Simulation summary

Crystal  Symmetry  System  Method  Theoretical band gap [eV]
H4CrNBr3  P63, No. 173  -  PBEsol+DMFT  1.0
CdZnSnO4 (cadmium zinc tin oxide)  Pmma, No. 51  -1% axial strain in the [001] direction  HSE06@PBE  2.1